Calculated properties

With r2SCAN molecular dynamics, we obtain for the recoil ejection of Si from the surface of (100)-oriented Si slab with a 2×1 reconstruction and every dimer atom singly terminated by Br (kick along the outward normal to the Si atom, which has 4 Si-Si bonds to the surface and lies 3.31 Å below the highest atom, 1.18 nm² cell at 0 K, one trajectory after a recoil of 17.93 eV) a local magnetic moment in the atomic spheres of the Si at 116.45 fs of 0.52 μ_B.
Calculations on the recoil ejection of Si from the surface of bare C54-TiSi2(001) (kick 25° from the outward normal at a random open azimuth to the Si atom, which has 4 Si-Ti and 3 Si-Si bonds to the surface and is outermost, 1.57 nm² cell at 0 K, one trajectory after a recoil of 8.072 eV) with r2SCAN molecular dynamics yield a local magnetic moment in the atomic spheres of the Si at 8.53 fs of 0.00 μ_B, a local magnetic moment in the atomic spheres of the Si at 16.09 fs of 0.00 μ_B, a local magnetic moment in the atomic spheres of the Si at 23.94 fs of 0.00 μ_B, a local magnetic moment in the atomic spheres of the Si at 32.19 fs of 0.00 μ_B, a local magnetic moment in the atomic spheres of the Si at 42.73 fs of 0.37 μ_B and a local magnetic moment in the atomic spheres of the Si at 54.36 fs of 0.48 μ_B.